DFT results

Formula & Space group & Case & Functional & Remark & Result \\
\hline
ScRh2In & Fm-3m & pair: In Sc & PET-MAD, in a cluster expansion on structures that the potential relaxed and DFT didn't & - & disordering temperature from a cluster expansion fitted to a machine-learning potential 1602 K; onset temperature of the fully disordered phase (ML-potential cluster expansion) 1633 K; antisite fraction at 1000 K from an MLIP-based cluster expansion 1.6 %; ordering energy from an MLIP-based cluster expansion 48 meV per atom \\
KAlSi & P4/nmm & pair: Al Si & PET-MAD, in a cluster expansion on structures that the potential relaxed and DFT didn't & or higher & disordering temperature from a cluster expansion fitted to a machine-learning potential 4000 K; onset temperature of the fully disordered phase (ML-potential cluster expansion) 4000 K \\
KSrAu$_2$Sb$_2$ & P-3m1 & pair: K Sr & PET-MAD, in a cluster expansion on structures that the potential relaxed and DFT didn't & - & disordering temperature from a cluster expansion fitted to a machine-learning potential 829 K; onset temperature of the fully disordered phase (ML-potential cluster expansion) 846 K; antisite fraction at 1000 K from an MLIP-based cluster expansion 50 %; ordering energy from an MLIP-based cluster expansion 16 meV per atom \\
tetradymite-type Bi$_2$Te$_2$Se & - & pair: Se Te & PET-MAD, in a cluster expansion on structures that the potential relaxed and DFT didn't & - & disordering temperature from a cluster expansion fitted to a machine-learning potential 792 K; antisite fraction at 1000 K from an MLIP-based cluster expansion 34.6 %; ordering energy from an MLIP-based cluster expansion 27 meV per atom \\
RbSrAu$_2$Sb$_2$ & P-3m1 & pair: Rb Sr & PET-MAD, in a cluster expansion on structures that the potential relaxed and DFT didn't & - & disordering temperature from a cluster expansion fitted to a machine-learning potential 1940 K; onset temperature of the fully disordered phase (ML-potential cluster expansion) 2010 K; antisite fraction at 1000 K from an MLIP-based cluster expansion 0.5 %; ordering energy from an MLIP-based cluster expansion 40 meV per atom \\
A15 Nb3Pt & Pm-3n & pair: Nb Pt & PET-MAD, in a cluster expansion on structures that the potential relaxed and DFT didn't & - & disordering temperature from a cluster expansion fitted to a machine-learning potential 3879 K; antisite fraction at 1000 K from an MLIP-based cluster expansion 0.4 %; ordering energy from an MLIP-based cluster expansion 186 meV per atom \\
LuNiIrB & P3$_2$12 & pair: Ir Ni & PET-OMATPES, in a cluster expansion on structures that the potential relaxed and DFT didn't & - & disordering temperature from a cluster expansion fitted to a machine-learning potential 703 K; onset temperature of the fully disordered phase (ML-potential cluster expansion) 748 K; antisite fraction at 1000 K from an MLIP-based cluster expansion 50 %; ordering energy from an MLIP-based cluster expansion 28 meV per atom \\
K$_2$TaSbO$_6$ & Fm-3m & pair: Sb Ta & PET-MAD, in a cluster expansion on structures that the potential relaxed and DFT didn't & - & disordering temperature from a cluster expansion fitted to a machine-learning potential 1760 K; onset temperature of the fully disordered phase (ML-potential cluster expansion) 1790 K; antisite fraction at 1000 K from an MLIP-based cluster expansion 0.6 %; ordering energy from an MLIP-based cluster expansion 22 meV per atom \\
Ni$_3$CdInS$_2$ & R-3m & pair: Cd In & PET-OMATPES, in a cluster expansion on structures that the potential relaxed and DFT didn't & - & disordering temperature from a cluster expansion fitted to a machine-learning potential 460 K; onset temperature of the fully disordered phase (ML-potential cluster expansion) 2960 K; antisite fraction at 1000 K from an MLIP-based cluster expansion 35.1 %; ordering energy from an MLIP-based cluster expansion 8 meV per atom \\
Ba$_2$BiSb$_2$ & Immm & pair: Bi Sb & PET-MAD, in a cluster expansion on structures that the potential relaxed and DFT didn't & - & disordering temperature from a cluster expansion fitted to a machine-learning potential 917 K; antisite fraction at 1000 K from an MLIP-based cluster expansion 29.7 %; ordering energy from an MLIP-based cluster expansion 30 meV per atom \\
CsLiBrCl & P4/nmm & pair: Br Cl & PET-MAD, in a cluster expansion on structures that the potential relaxed and DFT didn't & - & disordering temperature from a cluster expansion fitted to a machine-learning potential 167 K; onset temperature of the fully disordered phase (ML-potential cluster expansion) 1643 K; antisite fraction at 1000 K from an MLIP-based cluster expansion 42.2 %; ordering energy from an MLIP-based cluster expansion 6 meV per atom \\
Pd$_5$AgP & P4/mmm & pair: Ag Pd & PET-MAD, in a cluster expansion on structures that the potential relaxed and DFT didn't & - & disordering temperature from a cluster expansion fitted to a machine-learning potential 2110 K; antisite fraction at 1000 K from an MLIP-based cluster expansion 12.8 %; ordering energy from an MLIP-based cluster expansion 92 meV per atom \\
rock-salt PbTe & Fm-3m & - & PET-MAD, in a cluster expansion on structures that the potential relaxed and DFT didn't & or higher & disordering temperature from a cluster expansion fitted to a machine-learning potential 4000 K; onset temperature of the fully disordered phase (ML-potential cluster expansion) 4000 K \\
LiBaPbSn & Cmcm & pair: Pb Sn & PET-MAD, in a cluster expansion on structures that the potential relaxed and DFT didn't & - & disordering temperature from a cluster expansion fitted to a machine-learning potential 290 K; onset temperature of the fully disordered phase (ML-potential cluster expansion) 2178 K; antisite fraction at 1000 K from an MLIP-based cluster expansion 39.5 %; ordering energy from an MLIP-based cluster expansion 9 meV per atom \\